Computed values

Formula & Space group & System & Method & Remark & Result \\
\hline
B3PAsSb(11-20) surface & P3m1 & 6.8 Å film & DFT-r2SCAN & - & conduction band minimum below the vacuum level 4.73 eV \\
NiAl2 & I4/mmm & neutral Ni vacancy, 27-atom cell, Ni-rich & DFT (LDA) & doubtful: it includes the strain energy of another functional's geometry & formation energy E_f 1.82 eV \\